## Ge3F8 (P2_1/c), O incorporated on the F sublattice (OF), Wyckoff site 4e at 0.02, 0.56, 0.36, growth conditions giving the lowest defect formation energy
r2SCAN+rVV10 with HSE06 band edges results
formation energy with Fermi level at valence band top (charge +1): -0.22 eV